| Compound | Symmetry | System | Theory | Remark | Result |
|---|---|---|---|---|---|
| trigonal SnMo$_3$S$_6$Se$_2$ | #156 | N-for-S substitution (N$_{\mathrm{S}}$) (site 2 of 6), 1 in every 18 substituted | r2SCAN+rVV10 | - | density of electronic states g(E) within roughly 0.4 eV on either side of the Fermi level 0.094 states/eV per atom |
| BiF3 | Cmcm | (110) surface, 13.7 Å film | optPBE-vdW | - | conduction band minimum below the vacuum level 2.92 eV |
| monoclinic lanthanum aluminum silicide La$_2$AlSi(100) surface | #11 | t$_{film}$ = 11.7 Å | OFR2 | - | computed bandgap 0.00 eV |
| tetragonal FePdOTe(101) surface | #129 | t$_{film}$ = 10.5 Å | PBEsol | doubtful: the cells may differ in a second way, such as a distortion that only some of them made, so their differences needn't come from the stated change | magnetization M 0.82 μB per atom |
| tetragonal lanthanum cobalt nickel phosphide LaCoNiP$_2$(100) surface | #119 | t$_{film}$ = 5.7 Å | HSE12 | doubtful | largest local spin magnetic moment μ$_{spin}$ 1.523 Bohr magnetons |
| orthorhombic lanthanum copper sulfide LaCuS$_2$(100) surface | #62 | t$_{film}$ = 7.2 Å | r2SCAN | - | ionisation energy 4.99 eV |
| hexagonal titanium nickel germanide TiNi$_6$Ge$_6$(10$\bar{1}$1) surface | #191 | t$_{film}$ = 3.8 Å | r2SCAN | - | magnetization M 0.03 μB per atom |
| rhombohedral AlZnAsS | #160 | - | PET-OMAD-S+D3(BJ) (machine-learned potential) | - | elastic constant C$_{44}$ 30.25 GPa; Poisson's ratio (Voigt–Reuss–Hill average) 0.301; longitudinal wave velocity of the polycrystalline aggregate 5.463 km/s; polycrystalline transverse sound velocity 2.915 km/s; Debye temperature (elastic) 354.4 K |
| orthorhombic SrMgInAl$_2$ intermetallic | #44 | - | HSE06 | - | density of electronic states g(E) within roughly 0.4 eV on either side of the Fermi level 0.241 states/eV per atom |
| trigonal cadmium mercury telluride CdHg$_2$Te$_3$ | #156 | Ga-for-Hg substitution (Ga$_{\mathrm{Hg}}$) (site 3 of 4), 1 in every 12 substituted | r2SCAN | - | unit-cell parameter a 4.670 Å; c-axis length 22.48 Å; mean distance between the dopant and its 4 nearest neighbours 2.695 Å; volume change per atom -0.213 % |
| rhombohedral calcium palladium silicide Ca$_2$Pd$_3$Si | #166 | Ge-for-Si substitution (Ge$_{\mathrm{Si}}$), 1 in every 4 substituted | r2SCAN | - | density of electronic states g(E) within roughly 0.4 eV on either side of the Fermi level 0.343 states/eV per atom |
| Hf4NbC4 | I4/m | V substituting for Nb, 1 in 4 | optPBE-vdW | doubtful: it includes the strain energy of another functional's geometry | substitutional energy 0.59 eV |